Compound	Space group	Case	Method	Result
C$_{6}$H$_{5}$ClN$_{2}$	#2	-	HSE06+D3(BJ)	calculated band-gap energy 3.51 eV
KTlCdSnSe$_{4}$	#23	-	OFR2	V/N 27.5 A^3/atom
CBrN	#129	-	rVV10	calculated minimum direct band gap 4.845 eV
VMn$_{2}$GaO$_{6}$	#146	(0001) plane strained biaxially by -0.8%	r²SCAN	a-axis lattice constant 5.021 Å; c-axis lattice parameter 13.76 Å; theoretical density 5.413 g/cm^3; average distance from each atom to its closest neighbor 1.932 Å; minimum first-shell distance around O 1.911 Å; maximum first-shell bond length around oxygen 2.116 Å